Simulation summary

PBE gives Na<sub>5</sub>LiF<sub>6</sub> (sodium lithium fluoride) (space group C2/m, No. 12) (-1.5% strain along [100], no Poisson relaxation) a strain-induced change in total energy of 1.103 meV per atom and a uniaxial stress σ (positive in tension) of -1.383 GPa.

PBE+D3(BJ) predicts that PbSi<sub>4</sub>C<sub>7</sub> (space group P-6, No. 174) (uniaxially strained by +0.75% along [1-100]) has a strain-induced change in total energy of 1.056 meV per atom and a uniaxial stress σ (positive in tension) of 3.438 GPa.

RPBE gives Pb<sub>2</sub>BiNbO<sub>6</sub> (lead bismuth niobium oxide) (space group Amm2, No. 38) ((010) biaxial strain, ε<sub>∥</sub> = -3%, ε<sub>⊥</sub> = 0) (remark: doubtful: it relaxed to a cell whose proportions differ from the given one's by over 8%) a strain-induced change in total energy of 10.49 meV per atom and an average of the two in-plane principal stresses (tension taken as positive) of -3.105 GPa.

PET-OMat-S (machine-learned potential) predicts that MnCoPd<sub>3</sub>Ni<sub>3</sub> intermetallic (space group P4mm, No. 99) (uniaxially strained by +1% along [001]) has a strain-induced change in total energy of 0.445 meV per atom and a uniaxial stress σ (positive in tension) of 1.130 GPa.

vdW-DF predicts that tetragonal tin monoxide (-1% biaxial strain parallel to (001)) (remark: doubtful: it relaxed to a cell whose proportions differ from the given one's by over 8%) has a strain-induced change in total energy of 1.605 meV per atom and an average of the two in-plane principal stresses (tension taken as positive) of -1.246 GPa.

Stillinger-Weber (force field) gives ordered ZnSe<sub>0.5</sub>Te<sub>0.5</sub> (space group R3m, No. 160) (uniaxially strained by -2% along [0001]) a strain-induced change in total energy of 3.018 meV per atom and a uniaxial stress σ (positive in tension) of -1.881 GPa.

PBE predicts that Ba<sub>2</sub>ZrTiO<sub>6</sub> (barium zirconium titanium oxide) (space group P4mm, No. 99) (-2.4% biaxial strain parallel to (001)) has a strain-induced change in total energy of 12.02 meV per atom and an average of the two in-plane principal stresses (tension taken as positive) of -5.274 GPa.

PBE+D3(BJ) predicts that AgCuF<sub>4</sub> (silver copper fluoride) (space group P2<sub>1</sub>/c, No. 14) (applied [001]–[010] shear of +2.4%) has a strain-induced change in total energy of -0.252 meV per atom and a τ<sub>shear</sub> of 0.157 GPa.

LDA predicts that rock salt zinc oxide (+1% biaxial strain parallel to (111)) has a strain-induced change in total energy of 1.902 meV per atom and an average of the two in-plane principal stresses (tension taken as positive) of 3.302 GPa.

Tersoff (force field) predicts that zinc blende gallium nitride (space group F-43m, No. 216) (-0.75% biaxial strain parallel to (001)) has a strain-induced change in total energy of 1.035 meV per atom and an average of the two in-plane principal stresses (tension taken as positive) of -1.948 GPa.

rev-vdW-DF2 predicts that NbW<sub>3</sub>Se<sub>5</sub>Te<sub>3</sub> (space group Cm, No. 8) (+3% biaxial strain parallel to (100)) has a strain-induced change in total energy of 21.86 meV per atom and an average of the two in-plane principal stresses (tension taken as positive) of 4.807 GPa.

PBEsol predicts that LiNbO3-type manganese metastannate (-2% biaxial strain parallel to (0001)) has a strain-induced change in total energy of 8.909 meV per atom and an average of the two in-plane principal stresses (tension taken as positive) of -6.088 GPa.

PET-MAD-S 1.6 (machine-learned potential) gives ordered Mg<sub>0.5</sub>Zn<sub>0.5</sub>Se (space group P-4m2, No. 115) (+1% biaxial strain parallel to (100)) a strain-induced change in total energy of 1.503 meV per atom and an average of the two in-plane principal stresses (tension taken as positive) of 0.987 GPa.

Tersoff (force field) gives Si<sub>5</sub>C<sub>3</sub> (space group Cm, No. 8) (-1.6% biaxial strain parallel to (001)) a strain-induced change in total energy of 6.107 meV per atom and an average of the two in-plane principal stresses (tension taken as positive) of -5.101 GPa.

SevenNet-l3i5+D3(BJ) (machine-learned potential) predicts that InGa<sub>3</sub>Se<sub>3</sub>S (space group P3m1, No. 156) (-2.4% biaxial strain parallel to (0001)) has a strain-induced change in total energy of 9.571 meV per atom and an average of the two in-plane principal stresses (tension taken as positive) of -2.604 GPa.

revPBE predicts that Sr4As2O (space group I4/mmm) (+3% uniaxial strain along [110]) has a strain-induced change in total energy of 5.773 meV per atom and a uniaxial stress σ (positive in tension) of 2.099 GPa.

PBE gives Cr<sub>3</sub>FeSi<sub>4</sub> (chromium iron silicide) (space group R3, No. 146) (+2.4% biaxial strain parallel to (0001)) (remark: doubtful) a strain-induced change in total energy of 16.03 meV per atom.

MACE-MPA-0 (machine-learned potential) predicts that InAlPBi (space group R3m) (-1.5% biaxial strain in the (0001) plane) has a strain-induced change in total energy of 3.788 meV per atom and an average of the two in-plane principal stresses (tension taken as positive) of -1.385 GPa.

PBEsol predicts that ordered Si<sub>0.5</sub>Ge<sub>0.5</sub> (space group Pmma, No. 51) (applied [010]–[100] shear of +3.6%) has a strain-induced change in total energy of 3.633 meV per atom and a τ<sub>shear</sub> of 1.500 GPa.

PET-MAD-S 1.6 (machine-learned potential) gives HfZrN2 (space group P-6m2) (-1% uniaxial strain along [0001]) a strain-induced change in total energy of 1.636 meV per atom and a uniaxial stress σ (positive in tension) of -4.627 GPa.

PBEsol gives Fe3N (space group P6322) (-2% biaxial strain in the (11-20) plane) (remark: doubtful) a strain-induced change in total energy of 9.592 meV per atom.

Stillinger-Weber (force field) predicts that Zn5S3Se2 (space group R3m) (+3% biaxial strain in the (10-10) plane, other dimensions held) has a strain-induced change in total energy of 19.95 meV per atom and an average of the two in-plane principal stresses (tension taken as positive) of 4.801 GPa.

MACE-MPA-0 (machine-learned potential) predicts that Pb<sub>2</sub>BiTaO<sub>6</sub> (lead bismuth tantalum oxide) (space group R-3, No. 148) (uniaxially strained by -1% along [11-20]) has a strain-induced change in total energy of 0.374 meV per atom and a uniaxial stress σ (positive in tension) of -0.753 GPa.

MACE-MPA-0 (machine-learned potential) gives β-quartz silica (+0.8% biaxial strain parallel to (11-20)) a strain-induced change in total energy of 1.207 meV per atom and an average of the two in-plane principal stresses (tension taken as positive) of 1.730 GPa.